compound	theory	remark	result
F-43m TiCoSb(110) on I-42d CuGaS2(110)	r2SCAN+rVV10 with HSE06 band edges	-	VBO (TiCoSb − CuGaS2) 0.172 eV; CBO (TiCoSb − CuGaS2) -0.612 eV
HfSiO4(110) (I41/amd)/Al4CO4(010) (Cmc21) heterointerface	r2SCAN+rVV10 with HSE06 band edges	-	VBO (HfSiO4 − Al4CO4) -0.528 eV; CBO (HfSiO4 − Al4CO4) 1.55 eV
PrOBr(001) (P4/nmm)/SnO(001) (P4/nmm) heterointerface	r2SCAN+rVV10 with HSE06 band edges	4f levels left out	VBO (PrOBr − SnO) -3.59 eV; CBO (PrOBr − SnO) 1.55 eV
BaTiO3(100) (Amm2)/WS2(0001) (P63/mmc) heterointerface	r2SCAN+rVV10 with HSE06 band edges	-	VBO (BaTiO3 − WS2) -0.157 eV; CBO (BaTiO3 − WS2) 1.85 eV
CaAl4O7(110) (C2/c)/HfZrO4(110) (P-1) [baddeleyite (110)] heterointerface	r2SCAN+rVV10 with HSE06 band edges	-	VBO (CaAl4O7 − HfZrO4) -0.0634 eV; CBO (CaAl4O7 − HfZrO4) 0.448 eV
Ca2SnO4(010) (Pbam)/BaZnF4(010) (Cmc21) heterointerface	r2SCAN+rVV10 with HSE06 band edges	-	VBO (Ca2SnO4 − BaZnF4) 2.39 eV; CBO (Ca2SnO4 − BaZnF4) -0.299 eV
F-43m BeSe(110) on Ibam Ba2ZnAs2(110)	r2SCAN+rVV10 with HSE06 band edges	-	VBO (BeSe − Ba2ZnAs2) -2.58 eV; CBO (BeSe − Ba2ZnAs2) -0.358 eV
SrCaSi(100) (Pnma)/BaHI(001) (P4/nmm) heterointerface	r2SCAN+rVV10 with HSE06 band edges	-	VBO (SrCaSi − BaHI) 3.35 eV; CBO (SrCaSi − BaHI) 0.699 eV
BeTe(110) (F-43m)/Sc2O3(110) (Ia-3) heterointerface	r2SCAN+rVV10 with HSE06 band edges	-	VBO (BeTe − Sc2O3) 2.94 eV; CBO (BeTe − Sc2O3) -0.359 eV
RuP2(010) (Pnnm)/Ga2O3(0001) (R-3c) heterointerface	r2SCAN+rVV10 with HSE06 band edges	-	VBO (RuP2 − Ga2O3) 1.01 eV; CBO (RuP2 − Ga2O3) -2.58 eV
Nd2O3(01-11) (P-3m1)/Er2O2Se(0001) (P-3m1) heterointerface, lattice match 2	r2SCAN+rVV10 with HSE06 band edges	4f levels left out	VBO (Nd2O3 − Er2O2Se) -2.30 eV; CBO (Nd2O3 − Er2O2Se) -0.00514 eV
I-42d ZnSnP2(110) on Fd-3m Si(100), fit 4	r2SCAN+rVV10 with HSE06 band edges	-	VBO (ZnSnP2 − Si) -0.0982 eV; CBO (ZnSnP2 − Si) 0.503 eV